First-principles data

## boron interstitial in the subsurface region of Cu(110), 1.8 B/nm², most stable site at depth ≤ 2.15 Å
rev-vdW-DF2 results
remark: a host atom moved far off its site
height of B above the clean surface's top atoms: -0.48 Å
distance from B to the nearest Cu: 1.97 Å
Bader charge of B: -0.16 e

## subsurface interstitial B under the ferromagnetic Ni(111) surface, 2.1 B atoms/nm², most stable site 2.15 to 4.3 Å deep
rev-vdW-DF2 results
height of B above the clean surface's top atoms: -2.94 Å
distance from B to the nearest Ni: 1.89 Å
Bader charge of B: 0.07 e
change in the slab's magnetic moment: -2.2 μB

## Al-terminated Al₃Ti(110) with subsurface interstitial B, 1.4 B/nm², most stable site at a depth of 2.15–5 Å
rev-vdW-DF2 results
height of B above the clean surface's top atoms: -3.96 Å
distance from B to the nearest Al: 2.12 Å
Bader charge of B: -3.00 e

## B in a subsurface interstitial site of stepped Rh(211), 1.4 B/nm², most stable site at a depth of 2.15–4.3 Å
rev-vdW-DF2 results
height of B above the clean surface's top atoms: -3.71 Å
distance from B to the nearest Rh: 2.03 Å
Bader charge of B: 0.34 e